DFT results

r²SCAN on r²SCAN+rVV10 geometries run on clean AlN(10-10) slab, Co atom (in C12H10Co2O6; bonded to 5 C, and to Al of the surface) of reacted dicobalt hexacarbonyl tert-butylacetylene (rearranged), adsorbed at a surface density of 0.59 × 10¹⁴ per cm² (remark: other products may be lower; less sure, as electrons probably drifted into a level that the hole pulls down) finished: Bader atomic charge q(Co) in the core-hole final state, hole charge counted = 0.16 e, increase in the adsorbate's Bader electron population with the core hole (an overestimate of the charge transfer) = 0.29
r²SCAN on r²SCAN+rVV10 geometries run on adsorbate-free (111) surface of CoSi2 with Si/Co/Si as its top three atomic layers, surface Co atom (bonded to 6 Si, and to Cl of the adsorbate; 0.6 Å below the adsorbate-free surface's top heavy atom) beside reacted PCl3 (split into P (on Co and Si), 2 × Cl (on Si) and Cl (on Co and Si)), adsorbed at a surface density of 0.91 × 10¹⁴ per cm² (remark: other products may be lower) finished: ground-state partial charge on Co from Bader analysis = -0.70 e, Bader atomic charge q(Co) in the core-hole final state, hole charge counted = -0.47 e
r²SCAN run on Ru (space group P63/mmc), (0001) cleavage through a layer of substitutional Co on Ru sites, 5.26 Co atoms/nm² (1 per 3 primitive surface cells), charge-neutral supercell, cleaved between atomic layers 2.13 Å apart, Co on the relaxed cleavage surface finished: net Bader charge of cobalt = 0.18 e, shortest Co-Ru interatomic distance = 2.567 Å, Co height above the topmost host atom = 0.00 Å, μ(Co) = 1.98 Bohr magnetons
r²SCAN on r²SCAN+rVV10 geometries run on clean Co(0001), surface Co atom (bonded to 9 Co, and to C of the adsorbate; 0.1 Å above the adsorbate-free surface's top heavy atom; one of 2 alike) beside the adsorbed product of the step Co(C5H5)(CO)* → Co(C5H5)* + CO* (earlier: CoCp(CO)2 dissociates at its bond to CO), adsorbed at a surface density of 1.19 × 10¹⁴ per cm² (remark: the product may have lower forms) finished: ground-state partial charge on Co from Bader analysis = -0.02 e, Bader atomic charge q(Co) in the core-hole final state, hole charge counted = -0.07 e, ground-state μ_spin(Co) = 1.08 Bohr magnetons, Co local magnetic moment (spin part, with core hole) = 0.23 Bohr magnetons
r²SCAN run on RhSi (space group Pnma), cobalt-on-rhodium substitution finished: net Bader charge of cobalt = -0.14 e, μ(Co) = 0.89 Bohr magnetons, defect relaxation volume = -3.3 Å^3, shortest Co-Si interatomic distance = 2.36 Å, shortest Co-Rh interatomic distance = 2.79 Å
r²SCAN run on Mo3Al (space group Pm-3n), cobalt-on-molybdenum substitution finished: net Bader charge of cobalt = -0.50 e, μ(Co) = 1.50 Bohr magnetons, defect relaxation volume = -3.3 Å^3, shortest Co-Mo interatomic distance = 2.48 Å, shortest Co-Al interatomic distance = 2.71 Å
r²SCAN run on cobalt interstitial in amorphous Si4O5N2, charge state +2, ground-state site in each structural model, averaged over models (remark: a learned potential made the glass) finished: Co Bader charge = 1.17 e, N↑ − N↓ = 3 Bohr magnetons
r²SCAN run on cobalt interstitial in amorphous Y2Si2O7, defect charge +2, ensemble average over cells (remark: a learned potential made the glass) finished: Bader charge of Co at the transition state of migration = 1.34 e, total magnetic moment at the transition state of migration = 3 Bohr magnetons, nearest-neighbour distance of Co at the migration saddle point = 1.94 Å, saddle-point strain energy of the amorphous network during migration = 3.60 eV
r²SCAN run on an extra Co atom in amorphous SrTiO3, charge +2, mean over cells (remark: a learned potential made the glass) finished: Bader charge of Co at the start of migration = 1.26 e, net spin moment at the initial site of the migration path = 3 Bohr magnetons, nearest-neighbor distance of Co in the initial state of migration = 1.92 Å, strain energy of the amorphous host at the initial state of the hop = 2.53 eV
r²SCAN run on cobalt interstitial in amorphous La2Hf2O7, charge state +3, ground-state site in each structural model, averaged over models (remark: a learned potential made the glass) finished: Co Bader charge = 1.52 e, N↑ − N↓ = 4 Bohr magnetons
r²SCAN run on TiSi (space group Pnma), cobalt diffusion via vacancies, substituting for Ti, with an Ti vacancy partner, cell setting b < c < a finished: QTAIM (Bader) net atomic charge of Co at the saddle point = -0.04 e, μ(Co) at the transition state = 1.09 Bohr magnetons, defect relaxation volume in the saddle-point configuration = -1.3 Å^3, minimum Co-Si distance at the transition state = 2.44 Å